Simulation summary

m-hafnium oxide, Taᵢ, net magnetization 1 μB (q = 0), 0 μB (q = -1); r2SCAN (remark: such values missed their lab check); relaxation energy in charge state 0, from the equilibrium geometry of charge state -1 0.58 eV; dimensionless Huang–Rhys coupling constant S for the defect relaxing in charge state 0 from its charge -1 geometry 15; effective vibrational quantum ħΩ at charge 0 along the generalized coordinate Q between charge states 0 and -1 25 meV; relaxation energy in charge state -1, from the equilibrium geometry of charge state 0 0.55 eV; dimensionless Huang–Rhys coupling constant S for the defect relaxing in charge state -1 from its charge 0 geometry 14; effective vibrational quantum ħΩ at charge -1 along the generalized coordinate Q between charge states 0 and -1 24 meV
beta-silicon nitride, Hg_Si, net magnetization 1 μB (q = -1), 0 μB (q = -2); DD-r²SCAN (remark: such values missed their lab check); relaxation energy in charge state -1, from the equilibrium geometry of charge state -2 0.58 eV; dimensionless Huang–Rhys coupling constant S for the defect relaxing in charge state -1 from its charge -2 geometry 10; effective vibrational quantum ħΩ at charge -1 along the generalized coordinate Q between charge states -1 and -2 43 meV; relaxation energy in charge state -2, from the equilibrium geometry of charge state -1 0.66 eV; dimensionless Huang–Rhys coupling constant S for the defect relaxing in charge state -2 from its charge -1 geometry 11; effective vibrational quantum ħΩ at charge -2 along the generalized coordinate Q between charge states -1 and -2 48 meV